DFT results

When monoclinic BaMgF6 in C2/m is calculated with r2SCAN, the shortest Mg–F bond length is 1.90 angstrom, the shortest F–F distance is 1.97 angstrom and the shortest Ba–F bond length is 2.61 angstrom.

When orthorhombic Sc2MgNi2 in Immm is calculated with r2SCAN, the spectral width of the hyperbolic regime is 0.00 eV and the average interband ε₂ between 800 and 2500 nm is 31.

We ran r2SCAN on rhombohedral K4CePa3N8 in R-3m and found that its bandgap calculated with spin–orbit coupling (SOC) is 0.00 eV.

We ran r2SCAN on orthorhombic BaSrAu3 in Cmcm and found that its spectral width of the hyperbolic regime is 0.00 eV and its average interband ε₂ between 800 and 2500 nm is 20.

We ran r2SCAN on orthorhombic Ba2CaMnN4 in Pbca and found that its d ln μ/d ln V of the magnetic moment μ is 0.38 and its bulk modulus (K) is 69.1 GPa.

We ran r2SCAN on rhombohedral Hf2Cr3Al in R-3m and found that its C11 is 161 GPa, its C12 is 44.2 GPa, its C13 is 55.1 GPa, its C33 is 212 GPa, its C44 is 77.3 GPa and its C14 is 12.4 GPa.

When monoclinic Ba3Sn2P4 in P2_1/c is calculated with r²SCAN+rVV10, the m_h* at 13° from [10−1] is 1.2 m₀, the hole mass along the b-axis is 2.9 m₀ and the m_h* at 13° from [101] is 3.2 m₀.

When meisserite (Na5UO2(HSO4)(SO4)3·H2O) is calculated with r2SCAN, the a-axis hole effective mass is 4.2 m₀.

We ran r²SCAN+rVV10 on Mg2I3Br in C2/m and found that its calculated E_g^dir (with SOC) is 3.88 eV.

We ran r2SCAN on orthorhombic RbSO3F in Pnma and found that its electron effective mass along a is 0.56 m₀, its conduction-band effective mass along c is 0.57 m₀ and its electron effective mass m_e* along the b direction is 0.59 m₀.

We ran r²SCAN+rVV10 on Ba2GaBi4 in I4/mmm and found that its magnitude of e²qQ/h at the Ga site is 15.1 MHz, its highest zero-field quadrupole resonance frequency of the Ga nuclei is 7.55 MHz, its EFG tensor eigenvalue V_zz for Bi is -80.1 ×10²¹ V/m², its quadrupole asymmetry parameter for bismuth is 0.51, its magnitude of e²qQ/h at the Bi site is 818 MHz and its highest zero-field quadrupole resonance frequency of the Bi nuclei is 133 MHz.

When rhombohedral CrSn3(PO4)6 in R3 is calculated with r2SCAN, the mean Cr Bader volume is 6.0 Å^3, the mean Sn Bader volume is 9.3 Å^3, the mean P Bader volume is 2.7 Å^3 and the mean O Bader volume is 15.9 Å^3.